Simulation summary

Ca2PRh3 in No. 166 / LDA / N(E) within ~0.4 eV of EF 0.522 states/eV per atom
Ag8Sn3 in No. 12 / PBEsol / N(E) within ~0.4 eV of EF 0.306 states/eV per atom / polycrystalline shear modulus in the Voigt-Reuss-Hill approximation 21.74 GPa / aggregate Young's modulus Y (VRH) 60.66 GPa / isotropic Poisson ratio (VRH) 0.395 / polycrystalline longitudinal sound velocity 3.548 km/s / transverse sound velocity vt of the polycrystalline aggregate 1.477 km/s
ZrNi2Si2 in I4/mmm, Cd substituting for Zr, 1 in 5 / HSE06 / N(E) within ~0.4 eV of EF 0.340 states/eV per atom
CoHf2NiSi2 in No. 160 / LDA / N(E) within ~0.4 eV of EF 1.061 states/eV per atom / spin polarization near EF -0.57 % / largest atomic spin magnetic moment 0.021 Bohr magnetons